{"compound": "strontium peroxide", "space_group": "Cmcm", "system": "(100) slab, thickness t = 10.3 Å", "method": "GGA-PBEsol", "γ_surf [J m-2]": 0.40}
{"compound": "HfPt4Se9Te", "space_group": "P3m1", "system": "neutral Pt vacancy (site 2 of 4), 45-atom cell, from the pure elements", "method": "r2SCAN+D3(BJ)-ATM", "remark": "doubtful: it includes the strain energy of another functional's geometry", "defect formation enthalpy ΔH_f [eV]": 3.37}
{"compound": "Cd4ZnO5", "space_group": "R3m", "system": "(11-20) slab, thickness t = 3.5 Å", "method": "HSE", "remark": "doubtful: it includes the strain energy of another functional's geometry", "γ_surf [J m-2]": 0.54}
{"compound": "Sc4AgZn", "space_group": "P4/mmm", "system": "(110) surface, 4.6 Å film", "method": "mBEEF", "electron work function [eV]": 3.24}
{"compound": "Y3Pd3Ag2", "space_group": "P63/mcm", "method": "GGA-PBEsol", "computed electronic band gap [eV]": 0.00}
{"compound": "Sn2Ge3SeTe4", "space_group": "Imm2", "system": "(100) slab, thickness t = 6.3 Å", "method": "HSE", "computed electronic band gap [eV]": 0.22}
{"compound": "Ba2MgAsSb", "space_group": "Cmc2_1", "method": "HSE", "volume per atom [Å^3/atom]": 35.3}
{"compound": "InGa3Al2As6", "space_group": "P1", "system": "neutral Li_i, 36-atom supercell, elemental reference states", "method": "r²SCAN", "defect formation enthalpy ΔH_f [eV]": 0.47}
{"compound": "Sc4Rh7Ge6", "space_group": "Im-3m", "system": "Ga_Ge, on 1 of 12 sublattice sites", "method": "r²SCAN", "a-axis length [Å]": 8.124, "mean dopant–neighbour distance over the 5 closest atoms [Å]": 2.564, "ΔV_atom/V_atom [%]": 0.050}
{"compound": "Ti3MoRh", "space_group": "Cmcm", "system": "(001) slab, thickness t = 6.6 Å", "method": "r2SCAN+SOC", "remark": "doubtful: it includes the strain energy of another functional's geometry", "γ_surf [J m-2]": 2.28}
{"compound": "MoIr", "space_group": "P4/mmm", "system": "(101) slab, thickness t = 8.9 Å", "method": "HISS+SOC", "computed electronic band gap [eV]": 0.00, "lab value": "bulk MoIr (Pmma): band gap 0 eV (a metal, no gap)"}
{"compound": "Sc2AgGa", "space_group": "P4/mmm", "system": "(110) surface, 9.3 Å film", "method": "PET-OMAD-S (machine-learned potential)", "γ_surf [J m-2]": 1.20}
{"compound": "Mg4Y3Cu2", "system": "thin (001)-oriented layer, thickness: approx. 8 Å, indexing: ordered cell", "method": "GGA-PBEsol", "DOS within ~0.2 eV of E_F [states/eV per atom]": 0.811}
{"compound": "NiAgCu2", "space_group": "I4/mmm", "system": "(100) slab, thickness t = 7.5 Å", "method": "r2SCAN+rVV10", "γ_surf [J m-2]": 1.89}
{"compound": "TiNb7", "space_group": "I4/mmm", "system": "(100) slab, thickness t = 4.6 Å", "method": "r2SCAN+SOC", "electron work function [eV]": 4.44}
{"compound": "Ti6Al2N", "space_group": "Fm-3m", "system": "neutral V_Ti, 36-atom supercell, elemental reference states", "method": "HSE", "remark": "doubtful: it includes the strain energy of another functional's geometry", "defect formation enthalpy ΔH_f [eV]": 2.41}
{"compound": "Sr3ScRhO6", "space_group": "R-3c", "system": "Na_Sr, on 1 of 12 sublattice sites", "method": "PET-OMat-S+D3(BJ) (machine-learned potential)", "substitution energy [eV]": 2.91}
{"compound": "enargite-type copper thiophosphate", "method": "DSH", "computed width of the largest electronic gap close to E_F [eV]": 2.554, "computed E_gap (HOMO-LUMO) [eV]": 2.554}
{"compound": "Co2ZnAl3", "space_group": "P4/mmm", "system": "(101) slab, thickness t = 8.2 Å", "method": "GGA-PBEsol", "electron work function [eV]": 4.19}
{"compound": "Mo3Rh5", "space_group": "Amm2", "system": "neutral V_Mo (site 2 of 3), 32-atom supercell", "method": "r²SCAN", "average outward relaxation of the first-neighbor shell around the defect [Å]": -0.029, "maximum atomic displacement in the host lattice [Å]": 0.064}
{"compound": "HfNb2Zr3GeSi2", "space_group": "Amm2", "method": "r²SCAN", "remark": "doubtful: the cell and its end members may not have kept one structure", "excess enthalpy over a mechanical mixture of P-62m Hf3Zr3GeSi2 and P-62m Nb3Zr3GeSi2 [meV/atom]": -11.34}
{"compound": "Ge4Si11C", "space_group": "Pm", "system": "neutral V_Si (site 3 of 11), 32-atom supercell, elemental reference states", "method": "HSE", "remark": "doubtful: it includes the strain energy of another functional's geometry", "defect formation enthalpy ΔH_f [eV]": 2.96}
{"compound": "Ga2Al2NP3", "space_group": "Cm", "system": "(010) surface, 9.1 Å film", "method": "LDA", "remark": "doubtful: it includes the strain energy of another functional's geometry", "γ_surf [J m-2]": 0.88}
{"compound": "CoAg2Cu", "space_group": "Pmm2", "method": "GGA-PBEsol", "bulk modulus B [GPa]": 146}